Calculations on randomly distributed Br_Rh substitutional defects in Rh (Fm-3m, no. 225) (5.8 per 100 lattice sites) with DFT-PBEsol yield a minimum Br–Br nearest-neighbor distance of 3.01 angstrom, a shortest Br–Rh distance of 2.46 angstrom and a minimum Rh–Rh nearest-neighbor distance of 2.58 angstrom.
With DFT-PBEsol, we obtain for randomly distributed Br_Mo substitutional defects in Mo (Im-3m, no. 229) (3.0 per 100 lattice sites) a minimum Br–Br nearest-neighbor distance of 3.00 angstrom, a shortest Br–Mo distance of 2.54 angstrom and a minimum Mo–Mo nearest-neighbor distance of 2.62 angstrom.